First-principles data

GGA-PBEsol gives the (11-20) surface of Ru3Rh3Co2 [R-3m] (6.6 Å film) a mean distance to the nearest neighbour of 2.484 Å, a distance between the film's outermost nuclei of 5.136 Å and a shortest distance between two atoms of 2.353 Å.